When a neutral Ga vacancy (site 5 of 8) in Ga8PAs4Sb3 (space group R3m) (48-atom cell, from the pure elements) is calculated with DFT-r2SCAN, the formation energy E_f is 1.63 eV.
When ZrRhGa (space group P-62m, No. 189) is calculated with HSE12s, the near-Fermi-level density of states (DOS, window half-width ≈ 0.2 eV) is 0.495 states/eV per atom.
We ran GAM on the (010) surface of RbAu2PSe4 (space group I222) (4.0 Å film) (remark: doubtful: it includes the strain energy of another functional's geometry) and found that its surface energy γ is 0.09 J/m^2.
We ran DFT-HSE06 on the (100) face of NaCa3Bi2H (space group Immm, No. 71) (4.6 Å thick film) and found that its EA is 1.89 eV.
We ran LAK on a neutral Al-site vacancy (site 5 of 7) in Al7P5As2 (space group R3m, No. 160) (simulation box of 56 atoms) (remark: doubtful: the moment doesn't fit the electron count, so bands are partly filled on this k-mesh) and found that its total magnetic moment per cell is 1.222 μB and its largest local spin magnetic moment μ_spin is 0.324 μB.
We ran DFT-r2SCAN on a neutral Bi-site vacancy (site 1 of 4) in Bi4Sb2Se3Te6 (space group P3m1, No. 156) (simulation box of 45 atoms) (remark: doubtful: the moment doesn't fit the electron count, so bands are partly filled on this k-mesh) and found that its total magnetic moment per cell is 1.495 μB and its largest local spin magnetic moment μ_spin is 0.340 μB.
We ran DFT-r2SCAN on Nb2Te (space group C2/m, No. 12) and found that its near-Fermi-level density of states (DOS, window half-width ≈ 0.4 eV) is 0.579 states/eV per atom.
When Zr3Ir2RhAl3 (space group P-62m, No. 189) is calculated with MACE-MPA-0 (machine-learned potential), the G_VRH is 45.97 GPa, the Hill Young's modulus EH is 125.8 GPa, the elastic stiffness c11 is 235.7 GPa, the elastic stiffness c12 is 116.8 GPa, the elastic stiffness c13 is 152.3 GPa and the elastic stiffness c33 is 155.9 GPa.
We ran DFT-PBEsol on a Zr-for-Y substitution (next to 3 As, 2 Bi and 1 Se) in Y4BiAs2Se (space group P2/m, No. 10) (site fraction 1/16) and found that its near-Fermi-level density of states (DOS, window half-width ≈ 0.4 eV) is 0.306 states/eV per atom.
When the (11-20) face of YScAl2N4 (space group R3m, No. 160) (6.2 Å thick film) is calculated with DFT-PBEsol, the surface energy γ is 2.10 J/m^2.
When LiAgGa2S4 (space group I-4, No. 82) is calculated with DFT-PBEsol, the E_form is -0.79 eV per atom.
We ran DFT (LDA) on neutral C at an interstitial site in IrIn8O8 (space group I4/mmm, No. 139) (34-site supercell, all Δμ = 0 relative to the elemental phases) (remark: doubtful: it includes the strain energy of another functional's geometry) and found that its formation energy E_f is 1.46 eV.
We ran DFT (LDA) on Hf2Cr3Ir (space group P63/mmc) and found that its E_form is -0.38 eV per atom.
When Cd substituting for Hg in HgZn2Se3 (space group Cc) (1 in 6) is calculated with OFR2 (remark: doubtful: it includes the strain energy of another functional's geometry), the energy of substitution is -0.90 eV.
When V5W4 (space group I4/mmm, No. 139) is calculated with DFT-PBEsol, the near-Fermi-level density of states (DOS, window half-width ≈ 0.4 eV) is 1.012 states/eV per atom.
When a Ge-for-Bi substitution (site 3 of 4) in Bi4Ta2O11 (space group P-1, No. 2) (site fraction 1/8) is calculated with DFT-PBEsol, the total magnetic moment per cell is 1 μB and the largest local spin magnetic moment μ_spin is 0.188 μB.
We ran LAK on CdSbAsO5 (space group P-1, No. 2) (remark: doubtful: it includes the strain energy of another functional's geometry) and found that its E_form is -1.57 eV per atom.
When AgZn2GaS4 (space group I-42m, No. 121) is calculated with DFT-r2SCAN, the E_form is -0.82 eV per atom.
When a neutral Mo antisite on the Ir site (site 1 of 2) in Mo3RuIrPt (space group Amm2, No. 38) (simulation box of 36 atoms) is calculated with DFT-r2SCAN, the near-Fermi-level density of states (DOS, window half-width ≈ 0.4 eV) is 0.768 states/eV per atom.
When the (11-20) face of BaZrP2 (space group R-3m, No. 166) (3.9 Å thick film) is calculated with TM, the theoretical energy band gap is 1.12 eV.
We ran DFT-r2SCAN on Nb8RuIr3Co12 (space group R-3m, No. 166) and found that its near-Fermi-level density of states (DOS, window half-width ≈ 0.4 eV) is 1.402 states/eV per atom.
We ran DFT-r2SCAN on RuCoCu (space group P-3m1) and found that its total magnetic moment per atom is 0.81 Bohr magnetons per atom.
We ran DFT-r2SCAN on a neutral Zr-site vacancy in Zr2VSi2 (space group P4/mbm, No. 127) (simulation box of 30 atoms) and found that its near-Fermi-level density of states (DOS, window half-width ≈ 0.4 eV) is 0.691 states/eV per atom.
We ran DFT-HSE06 on the (11-20) face of Hf4C2AsS (space group P-6m2, No. 187) (6.7 Å thick film) and found that its work function φ is 3.69 eV.
When the (100) face of CsBeF3 (space group P212121, No. 19) (9.6 Å thick film) is calculated with r2SCAN-L, the E_vac − E_VBM is 6.78 eV.
We ran SevenNet-l3i5 (machine-learned potential) on KRuO3 (space group R-3m, No. 166) and found that its lowest Γ-point phonon frequency excluding acoustic modes (imaginary reported as negative) is -169.6 cm⁻¹.
We ran PBEsol+SOC on the (001) face of B1 chromium(III) nitride (4.1 Å thick film) (remark: not the ground state; doubtful) and found that its total magnetic moment per atom is 0.65 Bohr magnetons per atom.
We ran MS1 on a Sr-for-Cs substitution in CsKPdH4 (space group I-4m2, No. 119) (site fraction 1/4) and found that its theoretical widest DOS gap near the Fermi level EF is 2.725 eV and its theoretical E_LUMO − E_HOMO is 0.000 eV.
We ran HISS on a neutral Sc-site vacancy in ScZn2 (space group P-62m, No. 189) (simulation box of 27 atoms) and found that its near-Fermi-level density of states (DOS, window half-width ≈ 0.4 eV) is 0.427 states/eV per atom.
We ran DFT-PBEsol on calcium thiosilicate (Ca2SiS4) (space group Fddd, No. 70) and found that its volume is 23.6 A^3/atom.
When an As-for-Te substitution in magnesium telluride (MgTe) (space group R-3m, No. 166) (site fraction 1/14) is calculated with r2SCAN+D4, the total magnetic moment per cell is 1 μB and the largest local spin magnetic moment μ_spin is 0.376 μB.
We ran DFT-r2SCAN on a Tl-for-In substitution in In2MnTeO8 (space group Cmmm, No. 65) (12.5% Tl substitution) and found that its theoretical widest DOS gap near the Fermi level EF is 1.011 eV and its theoretical E_LUMO − E_HOMO is 1.011 eV.